Computed values

formula	space group	system	functional	remark	result
scandium–bismuth neutral-atom pair in isolation	-	energies in the center-of-mass system, collision at zero impact parameter, lowest state found	scalar-relativistic MP2	not checked against measurements; lacks spin-orbit coupling, which matters here	distance of closest approach at 1 eV 2.054 angstrom; distance of closest approach at 3 eV 1.954 angstrom; distance of closest approach at 10 eV 1.761 angstrom; distance of closest approach at 30 eV 1.492 angstrom; distance of closest approach at 100 eV 1.182 angstrom
wurtzite AlN doped with 4.17% Gd on the cation sites	-	cell relaxed to zero stress, single Al46Gd2N48 SQS, all units switched together via the layered hexagonal phase	PBEsol	-	half of the polarisation reversal 2P_s along the c-axis 130.5 μC/cm2
InGaZnO4 (amorphous, low density, 4.75 g/cm³)	-	O atom (bonded to 1 In, 1 Ga and 1 Zn; 3.41 Å from the defect) at an O vacancy holding one H (charge -1; as H on metal; the missing O was bonded to 1 Ga and 2 Zn; nearest metals Ga at 1.8 Å, Zn at 2.3 Å, Zn at 2.7 Å, In at 3.1 Å and Ga at 3.8 Å)	r2SCAN	not checked against measurements; a learned potential made the glass; metals trap two of the electrons, and in HSE06 such forms are almost never as stable as charge +1; without the cell's charged background, about 0.2 eV higher per unit of positive charge; with the core hole its sign may differ	initial-state contribution to the O 1s binding energy shift from the average over O atoms in the defect-free film -0.37 eV; initial-state chemical shift of the O 1s XPS binding energy from the same atom's defect-free value 0.12 eV
the reaction H2* + Cl* → HCl* + H* on Rh(111) precovered with 7.0 Cl per nm²	-	1.01 nm² cell	rev-vdW-DF2	this method missed its lab check on clean surfaces' barriers; it binds differently on the clean surface; the clean surface's value is doubtful	change in apparent activation energy relative to the clean surface, both measured from the gas phase 0.81 eV
brookite TiO2(100) (Pbca, free-standing slab, 5 cation layers)	-	bare slab, Miller indices for a 9.2 × 5.4 × 5.1 Å cell	HSE06 on r²SCAN+rVV10 geometries	not checked against measurements; these methods wrongly put other TiO2 phases below rutile	E − E_bulk(rutile, P42/mnm) 311.8 meV per cation; energy of the bulk counterpart above bulk rutile (P42/mnm) -41.7 meV per cation
amorphous oxide of In and Zn in the atomic ratio 2:1	-	In atom (with a share of the trapped electrons; neighbours O at 2.09, 2.20 and 2.33 Å; nearest metal In at 3.11 Å; 2.05 Å from the defect) at an O vacancy holding one H (charge -1; as H on metal; the missing O was bonded to 3 In; nearest metals In at 2.0 Å, In at 2.0 Å, In at 2.2 Å, In at 3.3 Å and In at 3.8 Å)	r²SCAN ΔSCF	not checked against measurements; a learned potential made the glass; the structure isn't a minimum in HSE06; it may ionize in a larger cell; metals trap two of the electrons, and in HSE06 such forms are almost never as stable as charge +1; includes a lasting rearrangement of the glass; without the cell's charged background, about 0.2 eV higher per unit of positive charge	In 3d XPS binding energy shift vs. the mean over In atoms in the defect-free film -0.40 eV
D022 Al3V	-	tetragonal D0_22-ordered, space group I4/mmm (No. 139)	RPBE + Boltzmann transport	the same calculation in r2SCAN missed its lab check	phonon-limited electrical resistivity along a at 373 K 53.9 μΩ·cm; phonon-limited electrical resistivity along c at 373 K 32.8 μΩ·cm; average electrical resistivity over crystal directions at 373 K, phonon scattering only 44.4 μΩ·cm
wurtzite GaN	#186	hydrogen at an interstitial site complexed with phosphorus at the nitrogen position, charge 0, spin 1/2, about Cs symmetry, nucleus: Ga with 3 N at 1.92 to 1.94 Å, 1 H at 2.09 Å and 1 P at 2.24 Å, 2.09 Å from the atom with the most spin	HSE06	this charge is never the stable one; the isotropic part lacks core polarization	⁶⁹Ga A-tensor eigenvalue of least magnitude 133 MHz; gallium-69 hyperfine parameter along the principal axis of second-strongest coupling 137 MHz; ⁶⁹Ga principal hyperfine coupling constant (largest in magnitude) 171 MHz
monoclinic ZrO2	-	zirconium vacancy, N↑ − N↓ equivalent to 0 μB at q = 0 and 1 μB at q = -1	DD-r²SCAN	a lower electronic state was found; one vibration describes it poorly; from an extrapolated curve; such barriers missed their lab check, and real ones can be far lower	E_b,n (classical, CC diagram, q = 0 before capture) 0.03 eV; Marcus activation energy for electron capture by the defect in charge state 0 0.01 eV
surface reaction MoO(OH)Cl(ads) → MoOCl(ads) + OH(ads) on Mo/N-terminated β-Mo2N(001)	-	-	harmonic transition-state theory on RPBE//rev-vdW-DF2	-	log₁₀ of the forward rate constant k_f (s⁻¹) at 200 °C 7.1; log₁₀ of the forward rate constant k_f (s⁻¹) at 300 °C 8.1; log₁₀ of the forward rate constant k_f (s⁻¹) at 400 °C 8.8; log10 k_b (s⁻¹ per site, unit coverages) at 300 °C 9.8
Hf2 Pd1 Sb3	#115	relaxed using the r2SCAN functional	LAK	-	ballistic conductance per unit area across the (001) plane 0.171 ×10¹⁵ S/m²; ballistic conductance per unit area across the (100) plane 0.467 ×10¹⁵ S/m²; ballistic conductance per unit area across the (110) plane 0.412 ×10¹⁵ S/m²; ballistic conductance per unit area across the (101) plane 0.437 ×10¹⁵ S/m²; ballistic conductance per unit area across the (111) plane 0.400 ×10¹⁵ S/m²
splitting of chemisorbed Si3H8 into adsorbed SiH3SiH2SiH2 and a hydrogen adatom on Si-terminated NiSi2(111)	-	-	harmonic transition-state theory on RPBE//rev-vdW-DF2	-	log10 k_b (s⁻¹ per site, unit coverages) at 300 °C 0.0; reactive sticking coefficient at 300 °C (log10) -14.5